Crystal & Case & Theory & Remark & Result \\
\hline
a-InGaZnO$_{4}$ cooled at a rate of 3 × 10¹² K/s & Zn atom (bonded to 4 O; to 5 O without the defect; 3.65 Å from the defect) at an O vacancy (charge +2; the missing O was bonded to 1 Ga and 2 Zn; nearest metals Ga at 2.0 Å, Zn at 2.1 Å, Zn at 2.7 Å, Ga at 3.1 Å and Ga at 3.1 Å) & r2SCAN meta-GGA & such values missed their lab check; a learned potential made the glass; the structure isn't a minimum in HSE06; includes a lasting rearrangement of the glass & ⁶⁷Zn C_Q -10.6 MHz; asymmetry parameter of the nuclear quadrupole interaction 0.79 \\
6-atom cluster of aluminum on an α-cristobalite SiO$_{2}$(101) slab terminated with 4.9 single silanols nm⁻² & unreacted with the surface & HSE06+D3(BJ)//r2SCAN+rVV10 & the same calculation in r2SCAN+rVV10 missed its lab check; may include a change of the surface itself; rests on an intact structure that is metastable against reacting with the surface; the flat form isn't level & energy of the heaped or upright form less the flat-lying form -0.88 eV \\